Compound, Symmetry, System, Theory, Remark, Result
(010) FeSbSe surface, "P2_1/c, monoclinic", 12.1 Å slab, SCAN+rVV10, doubtful: the gap is so narrow that the bands may be crossed or inverted, calculated lowest direct bandgap 0.469 eV
Al2Ga3In2Sb7, "Imm2, orthorhombic", "neutral antisite Al on the Sb sublattice (Al_Sb) (site 5 of 7), 28 atoms per supercell", r2SCAN, doubtful, calculated widest DOS gap near the Fermi level EF 0.360 eV
(11-20) HgCaO2 surface, "P6_3/mmc, hexagonal", 8.9 Å slab, r2SCAN, -, mean nearest-neighbour (NN) spacing 2.046 Å; film thickness measured between the outermost atomic centers 7.024 Å; closest atom–atom distance 1.956 Å
Al2Zn2Ca, "P4/nmm, tetragonal", "Sn atom occupying a Zn lattice site (Sn_Zn) (5-fold site), 12.5% Sn doping", PBEsol, -, N(E) within ~0.4 eV of EF 0.301 states/eV per atom
(010) TiSiO4 surface, "Cmmm, orthorhombic", 6.3 Å slab, PBEsol, -, calculated band-gap energy 1.41 eV
NbTi2Si2, "P4/mbm, tetragonal", "neutral Nb monovacancy (V_Nb), 30 atoms per supercell", HISS, -, N(E) within ~0.4 eV of EF 0.415 states/eV per atom
Ta2Ba4O9, "P6_3/m, hexagonal", "Lu atom occupying a Ba lattice site (Lu_Ba) (site 3 of 3), substituted fraction x = 1/8", HSE06, -, energy of substitution 0.54 eV
Bi3Pd4, "I4/mmm, tetragonal", -, HSE06, doubtful: it includes the strain energy of another functional's geometry, formation energy per atom -0.41 eV atom⁻¹
tetragonal AlPt3, "P4/mbm, tetragonal", -, MS-PBEl, -, N(E) within ~0.4 eV of EF 0.519 states/eV per atom
Cu6YO8, "Fm-3m, cubic", -, r2SCAN, -, cell length a 9.212 Å
Cu9Pd2Pt, "P4/mmm, tetragonal", "neutral Cu monovacancy (V_Cu) (site 3 of 4), 48-atom supercell, elemental reference states", r2SCAN, -, defect formation energy 1.28 eV
(110) Ga2CuRu surface, "P4/mmm, tetragonal", 8.8 Å slab, PBEsol, -, E_vac − EF 4.77 eV
Nb3TeI7, P3m1, "sheet, 2 layers", rVV10, -, cleaving energy 0.40 J/m2
Y3Sc3C2, C2, -, PBEsol, doubtful: it relaxed to a cell whose proportions differ from the given one's by over 8%, vL (polycrystal) 5.359 km/s; transverse elastic wave velocity in the polycrystal 3.124 km/s; Debye temperature from elastic wave velocities 370.3 K
(11-20) Ga4NP2Sb surface, "P3m1, trigonal", 7.6 Å slab, BLYP, doubtful: it includes the strain energy of another functional's geometry, γ_surf -0.04 J/m2
Mg7ZnO8, P4/mmm, "neutral Mg vacancy (site 4 of 4), 32-atom cell, from the pure elements", OFR2, -, defect formation energy 7.55 eV